r²SCAN+rVV10 gives Zn/Hf co-substituted wurtzite AlN with cation-site fractions of 8.33% Zn and 8.33% Hf ((0001) epitaxial film, 0% biaxial strain, alloy modeled by one Al40Zn4Hf4N48 SQS) (remark: not checked against measurements) a unit-cell edge length a of 3.162 angstrom and a c of 5.007 angstrom.
RPBE gives CsCl-type rhodium aluminide a lattice parameter along the a axis of 3.020 angstrom. When it is measured, a = 2.986 Å (CsCl type).
HSE06 hybrid DFT gives o-HfO2 (Pca2₁, polar) with 1.56% of O sites vacant and uncompensated (Hf32O63 periodic cell, no epitaxial constraint, relaxed lattice) (remark: not checked against measurements) a unit-cell edge length a of 5.243 angstrom, a b lattice parameter of 5.033 angstrom and a c of 5.054 angstrom.
r2SCAN meta-GGA gives Ga-doped wurtzite Al0.67Sc0.33N with Ga on 16.7% of cation sites (zero stress, one Al24Sc16Ga8N48 special quasirandom structure (SQS)) a unit-cell edge length a of 3.273 angstrom and a c of 5.067 angstrom.